Calculated properties

formula & system & functional & remark & initial-state contribution to the N 1s core-level shift relative to the substrate peak [eV] \\
\hline
bare TiN (100) substrate & N atom (in C2H6N; bonded to 2 C, and to Ti of the surface) of the adsorbed product of the step Zr(NMe2)4 → Zr(NMe2)3* + NMe2*, surface coverage 0.86 nm⁻² & r2SCAN ΔSCF on r2SCAN+rVV10 geometries & its lab check passed, but had no case like this; the program warned about the relaxation's electronic state; the product may have lower forms & -0.27 \\